Computed values

RPBE//r²SCAN+rVV10 run on rearranged OH-bearing amorphous SiO2 surface at an adsorbed HCl coverage of 0.7 nm⁻², removal of one surface atom as H2O(g), surface area of 1.45 nm² per cell (remark: not checked against measurements; an upper bound; one patch of a glass that a learned potential made) finished: ΔE_rem (minimum over sites found, any ligands supplied by the surface) = 0.32 eV
r²SCAN+rVV10 run on hydroxyl-terminated α-Al2O3(0001) (15.3 μ-OH/nm²), band of the Al-O stretch of OH bonded to two Al (mixed with the motion of the slab's own bonds; one mode per cell) at the reacting site after the step O-H* + SiMe3Cl → O-SiMe3* + HCl, in-plane cell area of 1.4 nm² (remark: the product may have lower forms; less sure, as it couples to atoms that were held) finished: contrib. of named motion to band = 48 %
LAK on r²SCAN geometries run on amorphous InGaZnO4 (cooled at 3 K/ps), O atom (bonded to 2 In and 2 Ga; 2.87 Å from the defect) at an O vacancy (charge 0; the missing O was bonded to 3 In and 1 Zn; nearest metals Zn at 1.7 Å, In at 1.8 Å, In at 2.6 Å, In at 3.1 Å and In at 3.3 Å) (remark: such values missed their lab check; a learned potential made the glass; the sign means little, as η is near 1) finished: nuclear quadrupole coupling constant C_Q of ¹⁷O = 1.41 MHz
ωB97M-V//ωB97X-D3(BJ) run on formation of the F⁺ fragment ion from gaseous TaF3(NH2)⁺ by neutral loss of TaF2(NH2) (remark: not checked against measurements) finished: energy change on dissociation at 0 K = 16.36 eV
RPBE run on Al (Fm-3m, no. 225), [111] tensile test at a constant confining pressure of 8 GPa, other stresses relaxed, stress and strain measured from the hydrostatically compressed state finished: true tensile stress at 15% strain = 13.6 GPa, true tensile stress at 17.5% strain = 14.8 GPa
RPBE//rev-vdW-DF2 run on reaction Co(NO)* → Co* + NO* on Al/Co-terminated CoAl(110) (remark: the saddle has no imaginary mode on a rigid slab; may include the slab's own magnetism; an earlier saddle may be higher) finished: activation energy (Ea) relative to the adsorbed reactant state = 0.57 eV
transition-state theory on HSE06-D3(BJ)//r²SCAN+rVV10 run on amorphous HfO2 with 6.7 OH per nm², reaction HfCl4 → HfCl3* + Cl* at a full inhibitor layer of methanesulfonic acid (bound by MeSO3H + OH* → CH3SO3* + H2O; 4.2 per nm²), less one molecule per cell,, 1.19 nm² cell, gas at 10 Pa (remark: not checked against measurements; one patch of a glass that a learned potential made; other bonds change too; the product can fall back, so it assumes a further step that takes 1 s; the reference layer relaxed to a lower form; with estimated vibrations) finished: log10 of the net turnover frequency in s⁻¹ at 150 °C, neglecting competing reactions = -8.5, log10 of the net turnover frequency in s⁻¹ at 250 °C, neglecting competing reactions = -7.8, log10 of the net turnover frequency in s⁻¹ at 350 °C, neglecting competing reactions = -8.7
DFT-r2SCAN run on anatase (TiO2), H(i)-Mg(Ti), q = -1 finished: Bader charge on a single O atom at 1.1 Å from the defect centre = -1.34 e, Bader charge on a single O atom at 2.0 Å from the defect centre = -1.18 e, O Bader charge averaged over 2 atoms located 2.2 Å from the center of the defect = -1.17 e, Ti Bader charge averaged over 2 atoms located 2.5 Å from the center of the defect = 2.31 e, O Bader charge averaged over 2 atoms located 2.9 Å from the center of the defect = -1.19 e, Bader charge on a single O atom at 3.0 Å from the defect centre = -1.18 e
ωB97M-V//ωB97X-D3(BJ) run on gas-phase dissociation SnMeBr3⁺ → SnBr3 + CH3⁺ (remark: not checked against measurements) finished: energy change on dissociation at 0 K = 2.68 eV
DFT-r2SCAN run on Cl-adsorbed fcc Ir(111), 1 Cl atom per simulation cell, lateral cell area of 102 Å² finished: mean length of the Ir–Cl bonds joining the added atoms to the substrate = 2.49 Å
HSE06 on r²SCAN geometries run on non-crystalline In-Zn oxide of metal composition In:Zn = 1:2, O atom (bonded to 1 In and 3 Zn; 3.57 Å from the defect) at interstitial H (charge -1; as H on metal; nearest metals In at 1.9 Å, In at 1.9 Å, In at 3.1 Å, Zn at 3.1 Å and Zn at 3.2 Å) (remark: such values missed their lab check; a learned potential made the glass; usually not the lowest form at this charge) finished: nuclear quadrupole coupling constant C_Q of ¹⁷O = -3.11 MHz
rev-vdW-DF2 run on EtCp adsorbed on Co(0001) finished: shortest adsorbate-to-substrate C–Co bond distance = 2.01 Å, maximum C-C bond length within the adsorbate = 1.54 Å
ωB97M-V with measured sublimation enthalpies and rev-vdW-DF2's formation energy of the solid run on reaction TiBr4(g) + Si2Cl6(g) + 5 H2(g) → TiSi2(s) + 4 HBr(g) + 6 HCl(g) (remark: this method missed its lab check) finished: ΔH(298 K) of reaction = 6.29 eV
DFT-r2SCAN run on amorphous 1:3:6 indium-gallium-zinc oxide, Zn atom (bonded to 4 O; to 5 O without the defect; 1.87 Å from the defect) at an O vacancy (charge 0; the missing O was bonded to 4 Zn; nearest metals Zn at 1.6 Å, Zn at 1.7 Å, Zn at 1.8 Å, Zn at 1.9 Å and Zn at 2.7 Å) (remark: such values missed their lab check; a learned potential made the glass) finished: zinc-67 quadrupolar coupling C_Q = -14.6 MHz, electric field gradient asymmetry parameter = 0.16
DFT-r2SCAN run on zinc blende CdS (F-43m, no. 216), Si(S) (remark: this charge state isn't settled) finished: silicon Bader net charge at a total defect charge of 0 = -0.23 e
a mean-field microkinetic model on r²SCAN+rVV10//rev-vdW-DF2 (worse than guessing on published processes) run on NiAl thermal ALD on Al/Ni-terminated NiAl(110) using sequential NiCl2, Al(N(CH3)2)3 and H2 pulses, doses: 10 Pa for 2 s then 100 Pa for 10 s then 100 Pa for 10 s, with 5 s purges (remark: this model missed its lab check; growth from the precursor alone may be false; self-limited growth, off the film's composition, with solid C favoured; may be a numerical spike) finished: net number of Al atoms deposited per unit area per cycle at 100 °C = 0.00 atoms/nm², net number of Ni atoms deposited per unit area per cycle at 100 °C = 3.4 atoms/nm²
r²SCAN+rVV10 run on one Zr atom on free-standing monolayer 1H-WS2 with a vacancy of one W and three of its S neighbours (cut from the upper face), where it lands from above (remark: this method missed its lab check) finished: z coordinate relative to the sheet's mid-plane = -0.06 Å
DFT-r2SCAN run on glassy Ga2O3, O atom (bonded to 3 Ga at 1.88 to 1.90 Å), melt-quench model no. 3, without defects (remark: such values missed their lab check; a learned potential made the glass) finished: nuclear quadrupole coupling constant C_Q of ¹⁷O = 6.35 MHz, electric field gradient asymmetry parameter = 0.12
r²SCAN + Boltzmann transport with a constant relaxation time run on RhHg2 (P4/mmm, no. 123), r²SCAN geometry (remark: this method missed its lab check on Hall coefficients for a constant mean free path; a component's sign depends on the scattering that is assumed) finished: 295 K ordinary Hall coeff. (low field, B along a, − for electrons, + for holes) = -1.96 ×10⁻¹⁰ m³/C, initial slope dρ_H/dB of the ordinary Hall resistivity at 295 K for B ∥ c (negative if electron-like) = -0.387 ×10⁻¹⁰ m³/C, direction-averaged ordinary low-field Hall coefficient RH at 295 K (negative for electrons) = -1.44 ×10⁻¹⁰ m³/C
LC-ωPBE-D3(BJ)/SMD//B3LYP-D4 run on aqueous-phase reaction of H2O with SiH(SiH3)(OH)-SiH3 (Si cluster model) that breaks the Si-Si bond, microsolvated by 3 additional waters, in pure water, direct adduct-free channel, not the lowest channel located (remark: this method missed its lab check) finished: maximum Gibbs energy rise from the reactants or any minimum to a later transition state at 25 °C = 118.4 kJ mol⁻¹
DFT-r2SCAN run on interstitial Cl in amorphous In-Ga-Zn-O with an In:Ga:Zn atomic ratio of 2:3:1, at a site where it rests at charge -1 as a chloride ion, with Cl bonded to In at 2.45 Å, Ga at 2.68 Å, In at 2.89 Å, Fermi level at the conduction band minimum, against ½Cl2 (remark: a learned potential made the glass; not checked against measurements; one site in one model; includes a lasting rearrangement of the glass) finished: energy of formation for charge state -1 = -0.38 eV
rev-vdW-DF2//r²SCAN+rVV10 run on amorphous-state HfF4, reaction Hf* + 4 F* + HCl(g) → Hf vacancy + HfF3Cl(g) + HF(g) at a top Hf atom (originally bonded to 6 F), surface area of 1.39 nm² per cell (remark: r2SCAN+rVV10 missed its lab check on which materials etch; one site of one small amorphous model) finished: overall reaction energy, normalized per atom removed = 2.43 eV
r²SCAN with HSE06 band edges run on anosovite-type Ta3N5, F(i) (remark: a lower state may be missing; the guest may have taken a host atom's site; a further charge may be stable) finished: q_max (stable charge states) = 3 e
DFT-r2SCAN run on wurtzite AlN with 8.33% Ca and 8.33% Si on the cation sublattice, (0001) growth plane, -1% biaxial strain, disorder represented by a single quasi-random Al40Ca4Si4N48 supercell (remark: the same calculation in r2SCAN+rVV10 missed its lab check) finished: squared thickness-mode coupling factor k_t² = 4.9 %